Computed values

La2AuScTe5 [Cmc21] / r²SCAN + spin-orbit coupling / r2SCAN Eg w/ SOC: 0.13 eV